Calculated properties

Crystal  Space group  System  Method  Remark  Result
gaseous CF3COOH⁻  -  doublet, anion of: trifluoroacetic acid  ωB97X-D3(BJ)  the ion is at best metastable  ZPE correction 0.970 eV; minimum harmonic frequency ω_min 84 cm-1; highest harmonic frequency 3800 cm-1
α-Al2O3  R-3c  interstitial Cu, charge 0, spin 1/2, about C1 symmetry, nucleus: Cu with 6 O at 2.01 to 2.35 Å and 2 Al at 2.12 to 2.28 Å, part of the defect, 2.12 Å from the atom with the most spin  HSE06  transition-metal guests' couplings missed their lab check; this charge is never the stable one  smallest-magnitude principal value of the ⁶³Cu hyperfine tensor 2615 MHz; intermediate-magnitude principal value of the ⁶³Cu hyperfine tensor 2637 MHz; largest-magnitude principal ⁶³Cu HFCC 2827 MHz; ⁶³Cu Fermi contact term due to core polarisation 13.3 MHz
α-cristobalite SiO2(101) with 4.9 Q3 silanols (single Si-OH) per nm²  -  reaction O-Hf(NEtMe)3* + MeNH2 → O-Hf(NHMe)(NEtMe)2* + HNEtMe (co-reactant's ligand exchange; following O-H* + Hf(NEtMe)4 → O-Hf(NEtMe)3* + HNEtMe; the grafted Hf is bonded to one O and one OH of the surface), slab model with a 1.63 nm² lateral cell  HSE06-D3(BJ)//r2SCAN+rVV10  r2SCAN+rVV10 missed its lab check on barriers; a barrierless path may exist; a lower path may exist  forward reaction barrier from the adsorbed state 1.09 eV; transition-state energy relative to the separated reactants 0.28 eV
FNO on the bare copper (111) surface  -  coverage 1.14 per nm², reacted: split into F (on Cu) and NO (on Cu), 1 F-N bond opened  r2SCAN+rVV10  -  adsorption energy contribution from nonlocal vdW correlation -0.23 eV
gas-phase dissociation RuMe(CO)2 → Ru(CO)2 + CH3  -  -  B2GP-PLYP-D3(BJ)//ωB97X-D3(BJ)  not checked against measurements  bond strength (BDE, 0 K) 1.97 eV
the gas-phase dissociative ionization e⁻ + SbHMe2 → SbMe2 + H⁺ + 2 e⁻  -  -  ωB97M-V//ωB97X-D3(BJ)  not checked against measurements  Eth (thermochemical, 0 K) 16.24 eV
bixbyite Y2O3  -  Zr incorporated on the Y sublattice, lattice site of multiplicity 8 and Wyckoff letter a, bonded to 6 O, bond lengths averaging 2.28 Å  r2SCAN with HSE06 band edges  a further charge may be stable; this method missed its lab check  upper limit of the stable charge-state range 1 e; lowest stable charge state 0.00 e
wurtzite GaN  P63mc  Sb incorporated on the N sublattice, in the q = 0 charge state  r2SCAN  -  avg. Bader charge (4 Ga sites, 2.4 Å from defect center) 1.33 e; q_Bader(Ga) for one atom 3.2 Å from the defect center 1.62 e; avg. Bader charge (9 N sites, 3.3 Å from defect center) -1.60 e; q_Bader(N) for one atom 3.4 Å from the defect center -1.60 e; q_Bader(N) for one atom 5.1 Å from the defect center -1.63 e
mono-H-terminated Si(100)-(2×1) (one H bonded to each dimer atom)  -  etch step (*Si)2(*SiH)SiF + F2(g) → (*Si)2SiF2 + *SiHF (F2 breaking the Si-Si dimer bond), periodic surface cell, 1.18 nm² in area  r2SCAN+rVV10  -  ZPVE correction to ΔE_rxn (product relative to separated reactants) 0.09 eV
tetragonal P42/nmc phase of ZrO2 with La (6.25% of cation sites) and Ce (3.12% of cation sites), charge-balanced by vacancies on 1.56% of the O sublattice  -  0 GPa, Zr29La2CeO63 quasirandom supercell, single configuration  r2SCAN+rVV10  -  average Z*_Born(La) 4.27 e; average Z*_Born(Zr) 5.43 e; average Z*_Born(Ce) 5.36 e; average Z*_Born(O) -2.72 e
rhombohedral La2CCl  R-3m  at the r2SCAN equilibrium geometry  PBEsol  -  average Fermi velocity 5.09 ×10⁵ m/s
low-density non-crystalline InGaZnO4 (mass density 4.75 g/cm³)  -  O atom (bonded to 2 In, 1 Ga and 1 Zn at 1.83 to 2.28 Å), pristine, quenched model 2  HSE06 on r2SCAN geometries  such values missed their lab check; a learned potential made the glass; the sign means little, as η is near 1  ¹⁷O NMR quadrupolar coupling parameter C_Q 4.32 MHz
amorphous In-Ga-Zn oxide (In:Ga:Zn = 5:1:3)  -  Zn atom (bonded to 4 O; 3.69 Å from the defect) at interstitial H (charge +1; as a hydroxyl; nearest metals In at 2.5 Å, In at 2.6 Å, In at 2.7 Å, In at 2.7 Å and In at 3.0 Å)  LAK on r2SCAN geometries  such values missed their lab check; a learned potential made the glass  ⁶⁷Zn quadrupolar coupling constant C_Q -15.8 MHz
reaction [TaO(OH)3(H2O)2] + NCS⁻ + H⁺ ⇌ [Ta(NCS)(OH)4(H2O)] + H2O in aqueous solution  -  ligand, in any protonation state: thiocyanate  LC-ωPBE-D3(BJ)/SMD//B3LYP-D4 with no outer waters and a literature proton hydration energy  not checked against measurements, and ωB97M-V/SMD's mean absolute error on binding constants is 8.1 log units  common logarithm of the reaction equilibrium constant at 25 °C 10.0
CH on the Al-terminated (110) surface of Al3Ti  -  -  rev-vdW-DF2  -  total net Bader charge summed over the adsorbate atoms -1.93 e; adsorbate-induced work function change, one adsorbate per 1.4 nm² -0.10 eV; highest unscaled harmonic adsorbate frequency ω_max 2986 cm-1
molybdenum–iridium neutral-atom pair in isolation  -  lowest-energy electronic state found  scalar-relativistic r2SCAN  -  energy spacing of the two most stable electronic configurations identified at an interatomic distance of 0.8 Å 0.08 eV; energy spacing of the two most stable electronic configurations identified at an interatomic distance of 0.9 Å 0.14 eV; energy spacing of the two most stable electronic configurations identified at an interatomic distance of 1 Å 0.39 eV; energy spacing of the two most stable electronic configurations identified at an interatomic distance of 1.1 Å 0.06 eV; energy spacing of the two most stable electronic configurations identified at an interatomic distance of 1.2 Å 0.19 eV; energy spacing of the two most stable electronic configurations identified at an interatomic distance of 1.3 Å 0.58 eV